Calculated properties

At the HSE06 with spin–orbit coupling level, p-type conduction in C<sub>2</sub>H<sub>5</sub>LiS in P2<sub>1</sub>/c, no. 14 shows a thermopower at 900 K for a doping level of 1e+18 cm⁻³ of 793 μV K⁻¹, a thermopower at 900 K for a doping level of 1e+19 cm⁻³ of 595 μV K⁻¹, a thermopower at 900 K for a doping level of 1e+20 cm⁻³ of 396 μV K⁻¹ and a thermopower at 900 K for a doping level of 1e+21 cm⁻³ of 192 μV K⁻¹. According to r2SCAN with spin–orbit coupling, electrons in the conduction band of Cu<sub>2</sub>ZnSiSe<sub>2</sub>S<sub>2</sub> in C2, no. 5 has a thermopower at 900 K for a doping level of 1e+18 cm⁻³ of -456 μV K⁻¹, a thermopower at 900 K for a doping level of 1e+19 cm⁻³ of -268 μV K⁻¹ and a thermopower at 900 K for a doping level of 1e+20 cm⁻³ of -146 μV K⁻¹. At the HSE06 with spin–orbit coupling level, p-type conduction in K<sub>2</sub>Mg(CO<sub>3</sub>)<sub>2</sub> in R-3m, no. 166 shows a thermopower at 900 K for a doping level of 1e+18 cm⁻³ of 744 μV K⁻¹, a thermopower at 900 K for a doping level of 1e+19 cm⁻³ of 546 μV K⁻¹, a thermopower at 900 K for a doping level of 1e+20 cm⁻³ of 348 μV K⁻¹ and a thermopower at 900 K for a doping level of 1e+21 cm⁻³ of 159 μV K⁻¹. At the HSE06 with spin–orbit coupling level, electrons in the conduction band of HgAu<sub>2</sub>F<sub>8</sub> in P4/mcc, no. 124 shows a thermopower at 900 K for a doping level of 1e+18 cm⁻³ of -668 μV K⁻¹, a thermopower at 900 K for a doping level of 1e+19 cm⁻³ of -471 μV K⁻¹, a thermopower at 900 K for a doping level of 1e+20 cm⁻³ of -276 μV K⁻¹ and a thermopower at 900 K for a doping level of 1e+21 cm⁻³ of -102 μV K⁻¹. According to HSE06 with spin–orbit coupling, p-type conduction in trirutile ZnSb<sub>2</sub>O<sub>6</sub> has a thermopower at 900 K for a doping level of 1e+18 cm⁻³ of 830 μV K⁻¹, a thermopower at 900 K for a doping level of 1e+19 cm⁻³ of 632 μV K⁻¹, a thermopower at 900 K for a doping level of 1e+20 cm⁻³ of 433 μV K⁻¹ and a thermopower at 900 K for a doping level of 1e+21 cm⁻³ of 235 μV K⁻¹. At the HSE06 with spin–orbit coupling level, holes in TiSnS3 in Pnma shows a thermopower at 900 K for a doping level of 1e+18 cm⁻³ of 262 μV K⁻¹, a thermopower at 900 K for a doping level of 1e+19 cm⁻³ of 400 μV K⁻¹, a thermopower at 900 K for a doping level of 1e+20 cm⁻³ of 224 μV K⁻¹ and a thermopower at 900 K for a doping level of 1e+21 cm⁻³ of 65 μV K⁻¹. According to r2SCAN with spin–orbit coupling, holes in Mg(H2PO4)2·4H2O in P-1 (remark: The holes are so heavy that they may hop rather than move in bands, which the calculation assumes) has a thermopower at 900 K for a doping level of 1e+18 cm⁻³ of 815 μV K⁻¹, a thermopower at 900 K for a doping level of 1e+19 cm⁻³ of 616 μV K⁻¹, a thermopower at 900 K for a doping level of 1e+20 cm⁻³ of 418 μV K⁻¹ and a thermopower at 900 K for a doping level of 1e+21 cm⁻³ of 220 μV K⁻¹. At the r2SCAN with spin–orbit coupling level, electrons in the conduction band of willemite-type Zn<sub>2</sub>GeO<sub>4</sub> shows a thermopower at 900 K for a doping level of 1e+18 cm⁻³ of -486 μV K⁻¹, a thermopower at 900 K for a doping level of 1e+19 cm⁻³ of -291 μV K⁻¹ and a thermopower at 900 K for a doping level of 1e+20 cm⁻³ of -121 μV K⁻¹.